FeRu6Al5 [Cmmm]; DFT (r2SCAN); net magnetic moment: 0.00 μB per atom